First-principles data

Within r²SCAN, Cu interstitial at the P-core 30° Shockley partial dislocation in cubic GaP (gallium monophosphide) (space group F-43m) (Burgers vector 1/6⟨112⟩, line along ⟨110⟩, glide plane (111), core structure: glide set, with its core atoms paired along the line, one defect per 15.4 Å of line) (remark: not checked against measurements) is found to have a transition level above the bulk valence band (+1/0, in the bulk) of 1.69 eV and a transition level above the bulk valence band (0/-1, in the bulk) of 1.70 eV.
Within r²SCAN, substitutional O on the P site at the In-core 90° Shockley partial in cubic InP (indium monophosphide) (space group F-43m) (Burgers vector 1/6⟨112⟩, line along ⟨110⟩, glide plane (111), core structure: glide set, with the double-period reconstruction, one defect per 16.7 Å of line) (remark: not checked against measurements) is found to have a transition level above the bulk valence band (+1/0, in the bulk) of 0.87 eV.
Be on Al's site at the Al core of the 30° Shockley partial in AlAs (space group F-43m) (Burgers vector 1/6⟨112⟩, line along ⟨110⟩, glide plane (111), core structure: glide set, with its core atoms paired along the line, one defect per 16.1 Å of line) was studied in r²SCAN (remark: not checked against measurements; includes the potential of a charged line, which depends on the cell), where its transition level above the bulk valence band (+1/-1, at the core) equals 1.30 eV.
Within r²SCAN, substitutional H on the N site at a pure-screw threading dislocation (b = c) in hexagonal AlN (aluminium nitride) (space group P6_3mc) (screw dislocation, b = [0001], line parallel to b, lowest-energy core configuration found, 1 defect per 10.0 Å of dislocation length) (remark: not checked against measurements) is found to have a transition level above the bulk valence band (+2/+1, at the core) of 1.73 eV, a transition level above the bulk valence band (+1/0, at the core) of 1.90 eV, a transition level above the bulk valence band (0/-1, at the core) of 3.23 eV, a transition level above the bulk valence band (+2/0, in the bulk) of 2.60 eV, a transition level above the bulk valence band (0/-1, in the bulk) of 4.14 eV and a transition level above the bulk valence band (-1/-2, in the bulk) of 4.74 eV.